DFT results

| Crystal | Space group | Method | Result | measured |
|---|---|---|---|---|
| orthorhombic Fe3 N2 | Pbcm, #57 | DFT-r2SCAN | largest sphere-integrated spin magnetic moment 2.94 Bohr magnetons; energy change from the most favourable altermagnetic order to the most favourable competing order -112 meV per magnetic atom | - |
| Co2ZnSn | P4/mmm | DFT-r2SCAN | largest sphere-integrated spin magnetic moment 1.10 Bohr magnetons; average spin splitting in the highest 1 eV of occupied states 0.158 eV; average spin splitting in the lowest 1 eV of unoccupied states 0.13 eV; highest degree of spin polarisation of an electric current 15 %; energy change from the most favourable altermagnetic order to the most favourable competing order 4.9 meV per magnetic atom | - |
| tetragonal Mg1 O6 Ru1 Ta1 | P4$_2$nm, #102 | DFT-r2SCAN | largest sphere-integrated spin magnetic moment 1.54 Bohr magnetons; energy change from the most favourable altermagnetic order to the most favourable competing order -37 meV per magnetic atom | - |
| monoclinic Fe1 Hf3 Sn1 | P2$_1$/m, #11 | DFT-r2SCAN | largest sphere-integrated spin magnetic moment 1.44 Bohr magnetons | - |
| tetragonal Al10 Au5 Gd2 Si2 | I4/mmm, #139 | DFT-r2SCAN | largest sphere-integrated spin magnetic moment 7.14 Bohr magnetons | - |
| monoclinic F4 Fe1 Ge1 | C2/c, #15 | r2SCAN+U+rVV10 | largest sphere-integrated spin magnetic moment 3.38 Bohr magnetons | - |
| orthorhombic As1 Ti1 Zr1 | Pnma, #62 | DFT-r2SCAN | largest sphere-integrated spin magnetic moment 0.51 Bohr magnetons | - |
| trigonal I6 Ni1 Tc1 | P-31m, #162 | r2SCAN+U+rVV10 | largest sphere-integrated spin magnetic moment 2.26 Bohr magnetons | - |
| rhombohedral Br12 Cs4 Mn1 Sb2 | R-3m, #166 | r2SCAN+U+rVV10 | largest sphere-integrated spin magnetic moment 4.51 Bohr magnetons | - |
| rhombohedral Al1 Fe8 Y3 | R3m, #160 | DFT-r2SCAN | largest sphere-integrated spin magnetic moment 2.69 Bohr magnetons | - |
| cubic manganese metal (Mn) | P4$_1$32, #213 | DFT-r2SCAN | largest sphere-integrated spin magnetic moment 3.76 Bohr magnetons; average spin splitting in the highest 1 eV of occupied states 0.035 eV; average spin splitting in the lowest 1 eV of unoccupied states 0.029 eV; highest degree of spin polarisation of an electric current 29 %; energy change from the most favourable altermagnetic order to the most favourable competing order 16 meV per magnetic atom | Mn (γ): ordered moment = 2.4 μB (for Mn, antiferromagnetic) |
| Ca3Fe2N4 | Imm2 | DFT-r2SCAN | largest sphere-integrated spin magnetic moment 1.78 Bohr magnetons; energy change from the most favourable altermagnetic order to the most favourable competing order -4.9 meV per magnetic atom | - |
| Ca4Ti4O11 | Pm | r2SCAN+U | largest sphere-integrated spin magnetic moment 0.29 Bohr magnetons | - |
| Ti2Fe3Sn2 | R3m | DFT-r2SCAN | largest sphere-integrated spin magnetic moment 2.74 Bohr magnetons | - |
| alpha-molybdenum trichloride | C2/m, #12 | r2SCAN+U+rVV10 | largest sphere-integrated spin magnetic moment 2.13 Bohr magnetons | - |
| MgFePd4Ga2 | P4/mmm | DFT-r2SCAN | largest sphere-integrated spin magnetic moment 3.29 Bohr magnetons | - |
| tetragonal Co1 Ni1 Sb1 | P4/nmm, #129 | DFT-r2SCAN | largest sphere-integrated spin magnetic moment 1.82 Bohr magnetons | - |
| orthorhombic Fe1 N3 Ra1 | Cmcm, #63 | DFT-r2SCAN | largest sphere-integrated spin magnetic moment 2.51 Bohr magnetons | - |
| monoclinic Mn1 O9 S3 | Cc, #9 | r2SCAN+U | largest sphere-integrated spin magnetic moment 4.23 Bohr magnetons; average spin splitting in the highest 1 eV of occupied states 0.020 eV; average spin splitting in the lowest 1 eV of unoccupied states 0.015 eV; energy change from the most favourable altermagnetic order to the most favourable competing order 0.6 meV per magnetic atom | - |
| hexagonal Al2 Fe1 Hf3 Zr3 | P-62m, #189 | DFT-r2SCAN | largest sphere-integrated spin magnetic moment 1.35 Bohr magnetons | - |
| cubic Co1 In1 Rh1 Zr1 | F-43m, #216 | DFT-r2SCAN | largest sphere-integrated spin magnetic moment 1.57 Bohr magnetons | - |
| triclinic Co1 F6 Li2 Na1 | P1, #1 | r2SCAN+U | largest sphere-integrated spin magnetic moment 3.13 Bohr magnetons | - |
| monoclinic F5 Fe1 Sr1 | Cm, #8 | r2SCAN+U | largest sphere-integrated spin magnetic moment 4.02 Bohr magnetons | - |
| orthorhombic Fe2 Ir1 Ni1 | Cmmm, #65 | DFT-r2SCAN | largest sphere-integrated spin magnetic moment 3.16 Bohr magnetons; energy change from the most favourable altermagnetic order to the most favourable competing order -240 meV per magnetic atom | - |